Calculated properties

Calculations on 2H-MoS2 (P63/mmc) with Se on 1% of the S sites (3.7×10²⁰ cm⁻³) (bulk layered crystal, periodic array of neutral dopants, at the undoped r2SCAN+rVV10 lattice, no spin-orbit coupling) with r2SCAN on r2SCAN+rVV10 geometries (remark: not checked against measurements) yield a number of free charge carriers in the host bands per impurity atom of 0.00. With DD-PBE0 on HSE06 geometries, we obtain for P incorporated on the N sublattice paired with Cd incorporated on the Ga sublattice in GaN (charge 0, spin 1/2, about Cs symmetry, nucleus: N with 3 Ga at 1.90 to 1.92 Å and 1 Cd at 2.13 Å, 3.46 Å from the atom with the most spin, mean of 3 alike) an isotropic part of the nitrogen-14 hyperfine tensor of 4.12 MHz, a ¹⁴N anisotropic hyperfine constant b (A∥ = a + 2b) of 3.83 MHz, a ¹⁴N NQCC of -0.58 MHz and a site spin magnetisation (Voronoi-cell integration) of 0.070 electrons. With optB88-vdW on rev-vdW-DF2 geometries, we obtain for an ordered monolayer of the phosphonic acid C12H24F3O3P (R-PO(OH)2 → RPO3H* + ½ H2, R = 12,12,12-trifluorododecyl) on bare Ir(111) substrate (remark: not checked against measurements; a thicker slab probably binds a little more strongly; a small difference, which magnifies errors) an energy change per molecule added on taking the packing density from 3.14 to 3.93 per nm² (negative if energy is released) of -3.0 eV and an energy change per molecule added on taking the packing density from 3.93 to 4.49 per nm² (negative if energy is released) of -2.6 eV. With harmonic transition-state theory on RPBE//rev-vdW-DF2, we obtain for SiCl4(a) → SiCl3(a) + Cl(a) on Si-terminated TaSi2(10-12) predosed to a coverage of 17.7 Ta atoms/nm² (periodic surface cell of 1.53 square nanometres) (remark: the surface itself rearranges; an adsorbed state may be short-lived; it may split as it lands; the layer has a lower arrangement that the search missed; the path may rise further; only an estimate, as no saddle converged; may be too fast, as any rise to the separated fragments isn't counted; further bonds break past the saddle; the reactant is unbound in this method, so this means little) a lg(k_fwd/s⁻¹) at 200 °C of 11.9, a lg(k_fwd/s⁻¹) at 300 °C of 12.0 and a lg(k_fwd/s⁻¹) at 400 °C of 12.2. With PBEsol, we obtain for boundary diffusion of O in hcp Ti along the (10-12)[1-210] symmetric tilt boundary (remark: the same calculation in r2SCAN missed its lab check; not relaxed in its magnetic state) an activation enthalpy of diffusion in the [1-210] direction, including any defect formation enthalpy of 1.41 eV, an activation enthalpy of diffusion in the [10-1-1] direction, including any defect formation enthalpy of 1.75 eV, a change in diffusion activation energy from bulk to boundary (direction of lowest activation energy) of -0.79 eV and a Q_gb,min − Q_bulk + E_seg of -0.87 eV. With r2SCAN-D4//ωB97X-D3(BJ), we obtain for the gas-phase silylation MoH2(EtCp)2 + SiH4 → MoH2(EtCp)(SiH3) + EtCpH (EtCpH: 1-ethylcyclopentadiene) (remark: not checked against measurements; the saddle lies below the separated products; part of the path wasn't followed, so the barrier may be higher) an enthalpic barrier at 298 K from infinitely separated reactants along the triplet reaction path of 193.0 kJ mol⁻¹. With r2SCAN, we obtain for GaSb (F-43m) with a substitutional carbon concentration of 1.1×10²¹ cm⁻³ (6.25% of the gallium sublattice) (uncharged dopants in a regular array, lattice held at its r2SCAN+rVV10 size and shape before doping, -43m symmetry at the dopant) (remark: not checked against measurements) an average first-shell distance around carbon of 2.339 Å, a C offset from the regular lattice position of 0.00 Å and a mean nearest-neighbour distance at the substitution site in the pristine host of 2.643 Å. Calculations on Mg incorporated on the Al sublattice in Al3Nb (space group I4/mmm) (lowest-energy inequivalent site) with r2SCAN yield a QTAIM atomic charge q(Mg) of 1.51 e, a Mg site moment, m(Mg) of 0 Bohr magnetons, a trace of the relaxation volume tensor of 4.2 Å^3, a minimum Mg-Nb distance of 2.77 Å and a minimum Mg-Al distance of 2.88 Å. With PBEsol on r2SCAN geometries, we obtain for Be impurity in B2Zr (space group P6/mmm) (chemical potentials bounded by the elemental phases or spontaneous vacancy formation, competing compounds not considered) (remark: not checked against measurements; may not be converged with the cell's size; this route is in doubt) an equilibrium activation energy for diffusion by the interstitial mechanism, relative to its most stable site (Zr-rich limit) of 7.69 eV and an equilibrium activation energy for diffusion by the interstitial mechanism, relative to its most stable site (B-rich limit) of 6.07 eV. Calculations on an isolated Mg atom adsorbed at the B-type ledge of Al(111) (triangular microfacet geometry) with PBEsol yield a step attachment energy at the ascending step edge, relative to the terrace (negative if bound to the step) of -0.647 eV. Calculations on the reaction O-Cu(hfac)* + H2O → O-Cu(OH)* + Hhfac (co-reactant's ligand exchange; following O-H* + Cu(hfac)2 → O-Cu(hfac)* + Hhfac; the grafted Cu is bonded to one O of the surface) on α-cristobalite SiO2(101) with 4.9 single Si-OH groups per nm² (1.63 nm² simulation cell) with r2SCAN+rVV10 yield a TS bond length of the longer of the two Cu–O bonds that are cleaved of 2.31 Å and a lower bound on ν_imag at the transition state of 456 cm⁻¹. With r2SCAN+rVV10, we obtain for a free-standing (010) slab of polar orthorhombic (Pca21) HfO2 with 6 cation layers (polar axis c, 2×1 cell, bare, doped with 1 Si for Hf per 53 Å² cell, dopants in the second cation layer at the face with the higher vacuum level before doping) (remark: not checked against measurements; the k-mesh can miss a band edge) an ionization energy of the face with the higher pre-doping vacuum level of 7.86 eV, an ionisation energy at the face with the lower vacuum level before doping of 8.11 eV, an electron affinity at the face with the higher pre-doping vacuum level of 3.57 eV, an EA, face with the lower undoped vacuum level of 3.81 eV and a calculated bandgap (counting any surface states) of 4.29 eV. Calculations on the etch step (*Ge)SiBr3 + HCl(g) → *GeH + SiBr3Cl(g) (HCl breaking the last Si-Ge back bond) on Ge(111) surface with each topmost Ge atom bonded to one H atom (lateral cell size: 1.25 nm²) with r2SCAN+rVV10 (remark: this method missed its lab check on barriers) yield an E_a (from the adsorbed state) of 2.05 eV, an E(TS) − E(separated reactants) of 1.84 eV, a backward barrier from the surface-bound products of 2.39 eV and a maximum energy increase from any state to any later state along the reaction path, counting desorption of 2.05 eV. With HSE06, we obtain for the H interstitial at the SiO2/Si0.75Ge0.25(001) interface (Si0.75Ge0.25 strained to Si) (host a-SiO2, depth from interface 1: 0.6 Å, bonded neighbors: 1 Si at q = +1, 1 Si at q = -1) (remark: one site in one model; shallow levels aren't counted; includes a wider rearrangement of the stack; its rebonding leaves an atom further out short of a bond) a q(E_F = E_VBM), Si0.75Ge0.25 of 1 e and a stable charge q at the Si0.75Ge0.25 conduction-band edge Fermi level position of 0.00 e. Calculations on B on C's site next to interstitial F in 4H-SiC (space group P63mc) (4H polytype, charge +2, Cs symmetry, atom: the defect's B, with 1 F and 2 Si as neighbours) with r2SCAN yield a single-atom spring constant k_max along the stiffest direction with all other atoms clamped of 34.0 eV/Å², an on-site force constant along the intermediate principal axis (all other atoms fixed) of 32.1 eV/Å² and a self-force constant along the softest principal axis with the rest of the lattice frozen of 6.22 eV/Å². Calculations on Fe on N's site in Ta4N3 (space group I4/mmm) (vacancy-ordered rock-salt structure, the lowest of the inequivalent sites) with r2SCAN yield a QTAIM atomic charge q(Fe) of -1.75 e, a Fe site moment, m(Fe) of 0 Bohr magnetons, a trace of the relaxation volume tensor of 10.8 Å^3 and a minimum Fe-Ta distance of 2.25 Å. With G0W0@ωB97X-D3(BJ)//ωB97X-D3(BJ), we obtain for gaseous PtCl(CO)2 (name: dicarbonylchloroplatinum) (remark: not checked against measurements) an ionization energy of occupied level 13, counted from the highest, degenerate levels grouped of 17.1 eV, an ionization energy of occupied level 14, counted from the highest, degenerate levels grouped of 17.4 eV, an ionization energy of occupied level 15, counted from the highest, degenerate levels grouped of 17.7 eV, an ionization energy of occupied level 16, counted from the highest, degenerate levels grouped of 20.2 eV, an ionization energy of occupied level 17, counted from the highest, degenerate levels grouped of 20.5 eV and an ionization energy of occupied level 18, counted from the highest, degenerate levels grouped of 23.8 eV. With HSE06 on r2SCAN geometries, we obtain for an O atom (of a hydroxyl; neighbours Zn at 1.98 Å (which has 4 O), Zn at 2.15 Å (4 O), In at 2.16 Å (5 O); H at 0.979 Å; 0.98 Å from the defect) at interstitial H (charge -1; as a hydroxyl; nearest metals Zn at 2.3 Å, Zn at 2.4 Å, Zn at 2.5 Å, In at 2.9 Å and Zn at 2.9 Å) in amorphous mixed oxide of indium, gallium and zinc in the atomic proportions 5:1:6 (remark: such values missed their lab check; a learned potential made the glass; it may ionize in a larger cell; metals trap two of the electrons, and in HSE06 such forms are almost never as stable as charge +1; includes a lasting rearrangement of the glass) a NQCC C_Q for ¹⁷O of -5.76 MHz and a η_Q of 0.65. With r2SCAN, we obtain for rock salt GaN with Li on 4.17% of the cation sites and Nb on 4.17% of the cation sites (stress-free, one quasi-random Ga44Li2Nb2N48 cell) (remark: the same calculation in r2SCAN+rVV10 missed its lab check) an energy relative to the wurtzite-type (B4) structure of 794.6 meV per formula unit. Calculations on a Ga atom (bonded to 5 O; 3.76 Å from the defect) at an O vacancy holding one H (charge +1; as H on metal; the missing O was bonded to 3 In and 1 Ga; nearest metals Ga at 1.9 Å, In at 2.1 Å, In at 2.3 Å, In at 2.7 Å and In at 3.6 Å) in a-In-Ga-O (cation ratio In:Ga = 1:2) with LAK on r2SCAN geometries (remark: such values missed their lab check; a learned potential made the glass) yield a C_Q(⁷¹Ga) of 19.4 MHz. Calculations on the band of the rock of CH2 bonded to C and two Ru (one mode per cell) at the reacting site after the step ZnEt2 → ZnEt* + Et* on Ru(0001) + 1/4 ML O (hcp hollows, 2×2) (slab model with a cell area of 1.0 nm²) with rev-vdW-DF2 (remark: not checked against measurements; the product may have lower forms) yield an out-of-plane IR intensity per cell of 1.1 km/mol. Calculations on an extra silver atom in porous organosilicate glass (SiCOH) with a 2:3 methyl-to-Si ratio (energetically preferred site of each cell, arithmetic mean over cells) with HSE06 on r2SCAN geometries (remark: not checked against measurements; the glass is a bond-switching model) yield a charge-state transition level (1+/0) referenced to the VBM of 4.21 eV and a charge-state transition level (0/1−) referenced to the VBM of 5.51 eV. With HSE06 on r2SCAN+rVV10 geometries, we obtain for sphalerite-structure AlN:(Mg,Ge) with 12.5 at.% Mg and 12.5 at.% Ge relative to all cations (zero pressure, one Al36Mg6Ge6N48 SQS) (remark: not checked against measurements) a ΔE_v relative to wurtzite (anion alignment) of -0.21 eV and a CBO with respect to the wurtzite phase (anion-aligned, positive if higher than in wurtzite) of -0.23 eV. Calculations on H in an interstitial position paired with Mg incorporated on the Al sublattice in corundum (Al2O3) (total magnetization (μB): 0 for q = 0, 1 for q = -1, metastable minimum for q = 0) with DD-r2SCAN (remark: one charge is never the lowest (negative U); from an extrapolated curve; such values missed their lab check) yield a reorganisation energy λ for q = -1, starting at the q = 0 equilibrium geometry of 4.67 eV.